DFT results

| compound | symmetry | case | method | remark | result |
|---|---|---|---|---|---|
| AgPbTeF | P4/nmm | at 6 GPa | DFT-r2SCAN | - | average volume per atom 21 Å³ per atom |
| ordered InP₀.₂₅Sb₀.₇₅ | P4̄m2 | - | r²SCAN+D3(BJ)-ATM | - | average volume per atom 32 Å³ per atom |
| In₄GaAs₄Sb | R3m | - | DFT-HSE06 | - | calculated energy band gap 0.0 eV |
| YRe₂Ga₂C | P4/mmm | - | WC | doubtful: it includes the strain energy of another functional's geometry | heat of formation -0.3 eV per atom |
| NaAlSe₂ | I4/mcm | - | optB88-vdW | - | heat of formation -1.2 eV per atom |
| Cs₂MgI₄ | I4/mmm | - | DFT-r2SCAN | - | electron effective mass 0.47 mₑ |
| CoIn | Pm3̄m | - | DFT-r2SCAN | - | a-axis lattice constant 3.108 Å; calculated density 9.606 g/cm³; ⟨d_NN⟩ 2.692 Å |
| brownmillerite-type Ca₂Al₂O₅ | - | - | MS1 | - | average volume per atom 11 Å³ per atom |
| Ba₂SrO₃ | Immm | +1.5% uniaxial strain along [010] | DFT-PBEsol | - | calculated direct band gap 2.172 eV |
| Hf₂RhGa | P4/mmm | - | PBEsol+DMFT | - | calculated energy band gap 0.0 eV |
| MoNbV₄ | F4̄3m | - | PET-OMat-S (machine-learned potential) | - | longitudinal sound speed in the polycrystalline material 6.247 km/s; transverse acoustic velocity v_T in polycrystalline form 3.061 km/s; Debye temperature from elastic constants 416.5 K |
| AlGa₃Si₂O₁₀ | Pnn2 | - | DFT-PBEsol | - | static k value 9 |
| AlIrZn₂ | I4̄m2 | - | PET-OMat-S (machine-learned potential) | without LO-TO splitting | ω_max(Γ) 284 cm^-1 |
| Na₂LaBiTeS₃ | Pm | - | DFT-r2SCAN | - | smallest first-neighbour distance of bismuth 2.815 Å; maximum first-shell bond length around bismuth 3.055 Å |
| Li₂CdZnAs₂ | R3m | on the lattice of Li2CdZnP2 | M06-SX | - | calculated direct band gap 1.536 eV |
| Sc₂HfInC | P4/mmm | +1% uniaxial strain along [110] | TASK | - | density of states N(E) averaged over approximately E_F ± 0.2 eV 0.360 states/eV per atom |
| Co₃GeAl₂ | P4/mmm | - | DFT-HSE06 | - | transverse acoustic velocity v_T in polycrystalline form 3.499 km/s; Debye temperature from elastic constants 511.6 K |
| SrAuZn₂Sn | Imm2 | - | N12 | - | density of states N(E) averaged over approximately E_F ± 0.2 eV 0.436 states/eV per atom |
| HfZn₃ | Pm3̄m | - | PET-OMAD-S (machine-learned potential) | - | heat of formation -0.2 eV per atom |
| Al4P3Sb | R3m | - | DFT-r2SCAN | - | average volume per atom 23 Å³ per atom |
| GdSnC | P4/nmm | on the lattice of GdSnO | PBEsol+SOC | - | density of states N(E) averaged over approximately E_F ± 0.2 eV 0.656 states/eV per atom; maximum atom-resolved spin moment 6.655 μB; maximum absolute local orbital moment 0.016 μB |
| AuAt | F-43m | - | DFT-PBEsol | - | bulk elastic modulus 43 GPa |
| SrPbHf2O6 | Imm2 | - | DFT-PBEsol | - | hole eff. mass (directional harmonic avg.) 1.795 mₑ; G_VRH 80.59 GPa; VRH-averaged elastic modulus E 208.0 GPa; Hill-averaged Poisson ratio 0.290; longitudinal sound speed in the polycrystalline material 5.473 km/s |
| AlB₂PAs₂ | Imm2 | -2% uniaxial strain along [010] | WC | - | calculated energy band gap 0.6 eV |